TiC (Fm-3m), dissolved La, rich limits set by the pure elements or spontaneous vacancies, ignoring other compounds
functional: PBEsol on r2SCAN geometries
remark: the same calculation in r2SCAN missed its lab check; this route is in doubt
activation energy for Ti-vacancy-mediated diffusion at equilibrium under Ti-rich conditions, referenced to the most stable site: 6.54 eV
equilibrium Ea for Ti-vacancy-assisted diffusion from the ground-state site, C-rich: 5.87 eV

titanium diboride (TiB₂) (P6/mmm, #191), osmium impurity atoms dissolved, Δμi ≤ 0 and vacancy E_f ≥ 0 as the only bounds on the rich limits, no limits from other compounds
functional: RPBE on r2SCAN geometries
remark: the same calculation in r2SCAN missed its lab check; may not be converged with the cell's size; this route is in doubt
activation energy for Ti-vacancy-mediated diffusion at equilibrium under Ti-rich conditions, referenced to the most stable site: 9.68 eV
equilibrium Ea for Ti-vacancy-assisted diffusion from the ground-state site, B-rich: 6.57 eV

titanium disilicide (TiSi₂) (Cmcm, #63), ruthenium impurity atoms dissolved, Δμi ≤ 0 and vacancy E_f ≥ 0 as the only bounds on the rich limits, no limits from other compounds
functional: r2SCAN meta-GGA
remark: this method missed its lab check; this route is in doubt
activation energy for Ti-vacancy-mediated diffusion at equilibrium under Ti-rich conditions, referenced to the most stable site: 9.41 eV
equilibrium Ea for Ti-vacancy-assisted diffusion from the ground-state site, Si-rich: 5.89 eV